transition-state theory on rev-vdW-DF2//r²SCAN+rVV10 gives the reaction [C2H5O]* + HfCl4 → Cl* + [C2H5O]HfCl3 at a full inhibitor layer of ethanol (bound by EtOH → C2H5O* + ½ H2; 6.7 per nm²), less one molecule per cell, on bare TiN(100) (1.78 nm² cell, gas at 10 Pa) (remark: not checked against measurements; from a constrained structure, not a true saddle; the constraint may raise the top; the products lie above the transition state; with estimated vibrations) a log10 of the rate constant of the reaction from the adsorbed state in s⁻¹ (250 °C) of 7.0.
transition-state theory on HSE06-D3(BJ)//r²SCAN+rVV10 gives the reaction HfCl4 → HfCl3* + Cl* at a full inhibitor layer of butanethiol (bound by BuSH + OH* → C4H9S* + H2O; 5.5 per nm²), less one molecule per cell, on hydroxylated wurtzite ZnO(0001), with 5.6 bridging OH per nm² (1.44 nm² cell, gas at 10 Pa) (remark: not checked against measurements; from a constrained structure, not a true saddle; the polar slab has an unscreened field; the top may be a constrained point on the way into the layer; the top of the way in, as none of the reaction's own was located; with estimated vibrations) a log10 of the rate constant of the reaction from the adsorbed state in s⁻¹ (250 °C) of 2.1.
transition-state theory on ωB97M-V//r²SCAN+rVV10 predicts that the reaction O-H* + HfCp(OMe)3 → O-Hf(OMe)3* + CpH (HfCp(OMe)3 = (cyclopentadienyl)trimethoxohafnium) at a full inhibitor layer of butanethiol (bound by BuSH + OH* → C4H9S* + H2O; 3.3 per nm²) on a-HfO2 slab with 6.7 surface OH per nm² (A = 1.19 nm², P = 10 Pa) (remark: not checked against measurements; one patch of a glass that a learned potential made; with estimated vibrations) has a log10 of the rate constant of the reaction from the adsorbed state in s⁻¹ (250 °C) of -8.2.
transition-state theory on rev-vdW-DF2//r²SCAN+rVV10 gives the reaction O-[C3H9Si]* + MoCl5 → O-MoCl4* + [C3H9Si]Cl at a full inhibitor layer of (dimethylamino)trimethylsilane (bound by SiMe3(NMe2) + H* → SiC3H9* + C2H7N; 2.7 per nm²), less one molecule per cell, on amorphous MoO3 with 4.1 OH/nm² (model of the native oxide on Mo) (A = 1.46 nm², P = 10 Pa) (remark: not checked against measurements; may be too low, as electrons probably enter the slab's coarsely sampled conduction band; one patch of a glass that a learned potential made; with estimated vibrations) a log10 of the rate constant of the reaction from the adsorbed state in s⁻¹ (400 °C) of -7.7.
transition-state theory on HSE06-D3(BJ)//r²SCAN+rVV10 predicts that the reaction Ge-H* + MoO2Cl2 → Ge-MoO2Cl* + HCl on Si0.5Ge0.5(100)-(2×1), with one H on each dimer atom (1.22 nm² cell, gas at 10 Pa) (remark: r2SCAN+rVV10 missed its lab check on sticking probabilities; one random arrangement of the alloy; with estimated vibrations) has a log10 of the rate constant of the reaction from the adsorbed state in s⁻¹ (250 °C) of 2.8.
transition-state theory on rev-vdW-DF2//r²SCAN+rVV10 gives the reaction Ru(tmm)(CO)3 → Ru(CO)3* + tmm* (Ru(tmm)(CO)3 = tricarbonyl(trimethylenemethane)ruthenium) at a full inhibitor layer of aniline (bound by aniline → C6H6N* + ½ H2; 3.7 per nm²) on clean Cu(110) (A = 1.08 nm², P = 10 Pa) (remark: not checked against measurements; a surface atom is drawn up, over an unknown barrier; from a constrained structure, not a true saddle; with estimated vibrations) a log10 of the rate constant of the reaction from the adsorbed state in s⁻¹ (250 °C) of -28.9.
transition-state theory on ωB97M-V//r²SCAN+rVV10 gives the reaction Ru(CO)3(chd·H)* + H2 → Ru(CO)2(chd·H)(H2)* + CO on amorphous TiO2 with 4.1 OH per nm², carrying the product of O-H* + Ru(chd)(CO)3 → O-Ru(CO)3(chd·H)* (1.46 nm² cell, gas at 10 Pa) (remark: not checked against measurements; a lower path may exist; one patch of a glass that a learned potential made; the ligand could probably leave far faster unaided; with estimated vibrations) a log10 of the rate constant of the reaction from the adsorbed state in s⁻¹ (250 °C) of -1.9.
transition-state theory on optB88-vdW//r²SCAN+rVV10 predicts that the reaction Ge-H* + MoOCl4 → Ge-MoOCl3* + HCl on Ge(100)-(2×1), with one H on each dimer atom (1.28 nm² cell, gas at 10 Pa) (remark: r2SCAN+rVV10 missed its lab check on sticking probabilities; an electron probably moves on adsorption; the path was followed in a higher electronic state; with estimated vibrations) has a log10 of the rate constant of the reaction from the adsorbed state in s⁻¹ (250 °C) of 2.7.
transition-state theory on ωB97M-V//r²SCAN+rVV10 gives the reaction O-[C4H11Si]* + MoO2Cl2 → O-MoOCl2(O[C4H11Si])* at a full inhibitor layer of butylsilane (bound by SiH3(nBu) + H* → SiC4H11* + H2; 2.7 per nm²), less one molecule per cell, on a-Al2O3 slab with 7.2 surface OH per nm² (A = 1.11 nm², P = 10 Pa) (remark: not checked against measurements; an unconfirmed saddle; one patch of a glass that a learned potential made; the slab has a lower form; the top may be a constrained point on the way into the layer; with estimated vibrations) a log10 of the rate constant of the reaction from the adsorbed state in s⁻¹ (400 °C) of 7.1.
transition-state theory on rev-vdW-DF2//r²SCAN+rVV10 predicts that the reaction Hf(NMe2)4 → Hf(NMe2)3* + NMe2* (Hf(NMe2)4 = tetrakis(dimethylamido)hafnium) at a full inhibitor layer of butylphosphonic acid (bound by BuPO3H2 → PC4H10O3* + ½ H2; 5.4 per nm²), less one molecule per cell, on clean Co(0001) (A = 1.47 nm², P = 10 Pa) (remark: not checked against measurements; a structure isn't fully relaxed; from a constrained structure, not a true saddle; the inhibitors move aside, over an unknown barrier; with estimated vibrations) has a log10 of the rate constant of the reaction from the adsorbed state in s⁻¹ (250 °C) of -45.0.
transition-state theory on optB88-vdW//r²SCAN+rVV10 predicts that the reaction Mo(cht)(CO)2* + H2 → MoH(CO)2(cht·H)* on Cu2O(100) with 5.6 bridging OH per nm² (a model of copper's native oxide), carrying the product of Mo(cht)(CO)3 → Mo(cht)(CO)2* + CO (A = 1.43 nm², P = 10 Pa) (remark: not checked against measurements; the reference surface relaxed to a lower form; with estimated vibrations) has a log10 of the rate constant of the reaction from the adsorbed state in s⁻¹ (250 °C) of -0.3.
transition-state theory on ωB97M-V//r²SCAN+rVV10 predicts that the reaction CoCp(CO)2 → Co(C5H5)(CO)* + CO (CoCp(CO)2 = dicarbonyl(cyclopentadienyl)cobalt) at a full inhibitor layer of bis(dimethylamino)dimethylsilane (bound by SiMe2(NMe2)2 + H* → SiC4H12N* + C2H7N; 2.1 per nm²), less one molecule per cell, on amorphous SiO2 with 4.1 OH per nm² (1.45 nm² cell, gas at 10 Pa) (remark: not checked against measurements; one patch of a glass that a learned potential made; the reference layer relaxed to a lower form; the slab has a lower form; with estimated vibrations) has a log10 of the rate constant of the reaction from the adsorbed state in s⁻¹ (250 °C) of -2.9.